First-principles data

a-InGaZnO4, O atom (bonded to 3 In and 1 Ga; 2.75 Å from the defect) at an O vacancy holding one H (charge -1; as H on metal; the missing O was bonded to 3 In and 1 Ga; nearest metals In at 2.1 Å, In at 2.3 Å, Ga at 2.4 Å, In at 2.6 Å and Ga at 3.7 Å)
functional: HSE06 on r²SCAN geometries
remark: such values missed their lab check; a learned potential made the glass; metals trap two of the electrons, and in HSE06 such forms are almost never as stable as charge +1
electric quadrupole coupling constant C_Q of the O-17 nucleus: -2.67 MHz

S–Pd pair (neutral atoms, isolated), CM-frame energies, classical scattering off the repulsive wall of the lowest electronic state found
functional: scalar-relativistic CCSD(T)
remark: not checked against measurements
transport cross section at 100 eV: 3.66 Å²
transport cross section at 300 eV: 2.33 Å²
transport cross section at 1000 eV: 1.23 Å²
transport cross section at 3000 eV: 0.597 Å²

gas-phase dissociative electron attachment e⁻ + Ru(dmbd)(CO)2 → Ru(CO)2⁻ + dmbd, dmbd: 2,3-dimethylbutadiene
functional: PBE0-D3(BJ)//ωB97X-D3(BJ)
remark: not checked against measurements
thermochemical threshold at 0 K: 1.43 eV

amorphous HfO2 with 6.7 OH per nm², reaction [C4H10O3P]H* + Hf(OtBu)4 → [C4H10O3P]Hf(OtBu)3* + tBuOH (Hf(OtBu)4 = tetrakis(tert-butoxo)hafnium) at a full inhibitor layer of butylphosphonic acid (bound by BuPO3H2 + OH* → PC4H10O3* + H2O; 3.3 per nm²), 1.19 nm² cell, gas at 10 Pa
functional: transition-state theory on HSE06-D3(BJ)//r²SCAN+rVV10
remark: not checked against measurements; one patch of a glass that a learned potential made; with estimated vibrations
decadic logarithm of the reverse reaction rate constant, k in s⁻¹, at 250 °C: 10.7
log10 of the reaction probability per surface collision at 250 °C: -15.6